DFT results

Within r²SCAN+rVV10, Sc5Sb4Se (Immm) is found to have a ρ of 5.43 g/cm^3, an energy above the lowest-energy combination of other phases of 9 meV per atom, an energy of cohesion of 4.77 eV atom⁻¹ and an electronic density of states at the Fermi level N(E_F) of 0.26 per eV per atom. triclinic silver dimolybdate was studied in the Bethe-Salpeter equation for an X-ray absorption spectrum (on r²SCAN's bands) (remark: at one of O's 7 sites), where its O K-edge XANES first-peak cross section (BSE) equals 2.02 Mb. AsHgK (P6_3/mmc) was studied in Meep, on r²SCAN+rVV10, where its wire-grid polarizer extinction ratio at 248 nm equals 16.8 dB and its wire-grid polarizer transmittance at 248 nm equals 41 %. Within r²SCAN+rVV10, the (101) surface of Sr2Pt2Cd (Immm) is found to have a work function φ of 2.83 eV. CsRbS3Sn (C2/m) was studied in DD-r²SCANH with spin-orbit coupling, where its theoretical VBM–CBM gap equals 4.63 eV. Within PBEsol, NiAs-type nickel bismuthide (P6_3/mmc) is found to have a rigidity modulus of 43 GPa and a Young's modulus E of 114 GPa. CaEuNbO6Tb (P-1) was studied in r²SCAN (remark: 4f moments left out), where its magnetization M equals 0.00 μ_B/atom. Within anisotropic Eliashberg theory in r²SCAN, BSc4Se3 (R-3m) (spin-orbit: if heavy) is found to have an anisotropic Eliashberg T_c (r2SCAN, with any spin-orbit correction) of 0.0 K. potassium tantalum oxide (KTaO3) (Pm-3m) was studied in r²SCAN, where its K_0 equals 209 GPa. Measurements on it find a bulk modulus of 230 GPa. Within r²SCAN, Hf3O13Pb4Te (R3m) is found to have a ρ of 9.22 g/cm^3, an energy above the lowest-energy combination of other phases of -11 meV per atom and an energy of cohesion of 5.68 eV atom⁻¹. Cl12Sc7 (R3) was studied in r²SCAN, where its maximum on-site magnetic moment equals 0.52 μ_B and its spontaneous magnetization equals 0.00 T. Within r²SCAN, a (0001)-oriented surface of Li2Si2SrZn2 (R-3m) is found to have a work function φ of 3.23 eV. Within r²SCAN, from the Fermi surface, Ni4Sb12Sn (Im-3) is found to have a mean plasma energy ħω_p of 3.85 eV. A (10-14)-oriented surface of MoO6V3 (R3) was studied in r²SCAN+rVV10, where its E_surf equals 2.01 J/m2. The (010) surface of BeGeAsP (Cc) was studied in r²SCAN, where its E_surf equals 1.00 J/m2. Within r²SCAN+rVV10, In2Bi (P63/mmc) is found to have a rigidity modulus of 11 GPa and a Young's modulus E of 32 GPa. Within r²SCAN, a (21-30)-oriented surface of Mg6SSe5 (P31m) is found to have an E_surf of 0.54 J/m2. CdP (Pbca) (nonmagnetic calculation) was studied in r²SCAN, where its cell volume per atom equals 21.6 A^3/atom. Sb2SnTe3 (P3m1) was studied in r²SCAN+rVV10, where its rigidity modulus equals 24 GPa and its Young's modulus E equals 60 GPa. BaCu6P2 (P4/mmm) was studied in r²SCAN, where its cell volume per atom equals 16.0 A^3/atom. Within r²SCAN+rVV10, AgGaMgSe3 (I-42d) is found to have a static dielectric constant of 8.7. Within r²SCAN+rVV10, AuBi2 (Pa-3) is found to have a ρ of 12.25 g/cm^3, an energy above the lowest-energy combination of other phases of -1 meV per atom, an energy of cohesion of 2.97 eV atom⁻¹ and an electronic density of states at the Fermi level N(E_F) of 0.47 per eV per atom. NiIr3 (I4/mmm) was studied in r²SCAN, where its ρ equals 19.65 g/cm^3, its energy above the lowest-energy combination of other phases equals 17 meV per atom, its energy of cohesion equals 6.47 eV atom⁻¹ and its electronic density of states at the Fermi level N(E_F) equals 0.99 per eV per atom. Within Boltzmann equation in the hybrid HSE06, NaCaSiO3(OH) (P21) is found to have a ratio of coherences' conductivity κ_C to total lattice thermal conductivity at 300 K (Boltzmann equation, HSE06) of 17.24 %, an anisotropy factor κ_lat(max)/κ_lat(min) at T = 300 K from the BTE with the HSE06 hybrid functional of 1.53, a phonon thermal conductivity κ_ph in the direction where it is lowest, from the Boltzmann equation with HSE06 at 300 K of 2.50 W/m-K, a mode-averaged phonon linewidth normalized by frequency at 300 K with the HSE06 hybrid functional of 4.0 % and a directionally averaged HSE06 κ_L at 300 K of 3.06 W/m-K.